La₂TiPd₃Ge₄ (space group P4̄m2, #115) by r2SCAN -> minimum Pd–Ge interatomic distance 2.53 Å, minimum Ti–Ge interatomic distance 2.61 Å, minimum La–Pd interatomic distance 3.28 Å